First-principles data

At the r2SCAN+U shifted to the HSE06 gap level, Mn3Zn2O8 (No. 31) shows a refractive index at 589 nm (along a) of 2.56, a refractive index at 589 nm (along b) of 2.57 and a refractive index at 589 nm (along c) of 2.35.
At the r2SCAN+rVV10 shifted to the HSE06 gap level, ordered Mg0.5Cd0.5Br2 (No. 166) shows a refractive index at 589 nm (across c) of 1.97 and a refractive index at 589 nm (along c) of 1.94.
According to r2SCAN+U+rVV10 shifted to the HSE06 gap, CsLiMoBr6 (C2) has a refractive index at 589 nm (at 30° from a) of 1.89, a refractive index at 589 nm (along b) of 1.98 and a refractive index at 589 nm (at 31° from c) of 2.19.
According to r2SCAN+U shifted to the HSE06 gap, Mn2O3 (R-3) has a refractive index at 589 nm (across c) of 3.67 and a refractive index at 589 nm (along c) of 3.11. Experiment gives Mn2O3 (Ia-3) a refractive index of 2.33 (at 589 nm, only one index listed). Experiment gives Mn2O3 (phase not stated) a refractive index of 2.35.
According to r2SCAN+rVV10 shifted to the HSE06 gap, C18H15ClO4 (P21) has a refractive index at 589 nm (perpendicular to the bc plane) of 1.68, a refractive index at 589 nm (along b) of 1.73 and a refractive index at 589 nm (along c) of 1.87.
At the r2SCAN shifted to the HSE06 gap level, LiNa2OCl (No. 123) shows a refractive index at 589 nm (across c) of 1.66 and a refractive index at 589 nm (along c) of 1.63.
At the r2SCAN+rVV10 shifted to the HSE06 gap level, C14H14CuN4O8 (No. 2) shows a refractive index at 589 nm (nearly perpendicular to the ac plane) of 1.60, a refractive index at 589 nm (at 13° from a) of 1.72 and a refractive index at 589 nm (at 19° from c) of 1.83.
At the r2SCAN+rVV10 shifted to the HSE06 gap level, C10H11Br2CuNO5S (No. 2) shows a refractive index at 589 nm (at 47° from c) of 1.58, a refractive index at 589 nm (at 16° from b) of 1.90 and a refractive index at 589 nm (at 45° from c) of 1.99.